Calculated properties

| crystal | space group | case | functional | result |
|---|---|---|---|---|
| ordered W₀.₅Mo₀.₅Ni | P4/mmm, #123 | - | r2SCAN | elastic constant C33 351.7 GPa; elastic constant C44 155.8 GPa; Poisson's ratio (Hill average) 0.329; longitudinal speed of sound in a polycrystal 5.645 km/s; transverse speed of sound in a polycrystal 2.851 km/s; elastic Debye temperature 404.2 K |
| Au₃BaNi₂ | P6/mmm, #191 | - | r2SCAN | elastic constant C33 185.6 GPa; elastic constant C44 56.00 GPa; Poisson's ratio (Hill average) 0.333; longitudinal speed of sound in a polycrystal 3.630 km/s; transverse speed of sound in a polycrystal 1.815 km/s; elastic Debye temperature 226.8 K |
| Ca₂CuGeNi₃Si | P3m1, #156 | - | PBEsol | elastic constant C33 110.7 GPa; elastic constant C44 21.98 GPa; Poisson's ratio (Hill average) 0.271; longitudinal speed of sound in a polycrystal 5.219 km/s; transverse speed of sound in a polycrystal 2.925 km/s; elastic Debye temperature 376.8 K |
| Ag₃Pt₂ | I4/mmm, #139 | with the lattice vectors of Pt₂Pd₃ | r2SCAN | elastic constant C33 287.0 GPa; elastic constant C44 100.7 GPa; Poisson's ratio (Hill average) 0.379; longitudinal speed of sound in a polycrystal 4.570 km/s; transverse speed of sound in a polycrystal 2.020 km/s; elastic Debye temperature 275.2 K |
| YSc2SnC | P4/mmm | - | vdW-DF2 | elastic constant C33 171.8 GPa; elastic constant C44 52.89 GPa; Poisson's ratio (Hill average) 0.203; longitudinal speed of sound in a polycrystal 5.891 km/s; transverse speed of sound in a polycrystal 3.598 km/s; elastic Debye temperature 425.9 K |
| CaO₆PbTe | P312, #149 | - | PBEsol | elastic constant C33 95.33 GPa; elastic constant C44 39.57 GPa; Poisson's ratio (Hill average) 0.297; longitudinal speed of sound in a polycrystal 4.949 km/s; transverse speed of sound in a polycrystal 2.660 km/s; elastic Debye temperature 366.3 K |
| CSc₆ | P3̄1m, #162 | - | HSE06 | elastic constant C33 146.5 GPa; elastic constant C44 16.69 GPa; Poisson's ratio (Hill average) 0.290; longitudinal speed of sound in a polycrystal 5.780 km/s; transverse speed of sound in a polycrystal 3.143 km/s; elastic Debye temperature 370.4 K |
| 4H-GaSe | - | - | r2SCAN+D3(BJ) | elastic constant C33 32.76 GPa; elastic constant C44 8.83 GPa; Poisson's ratio (Hill average) 0.241 |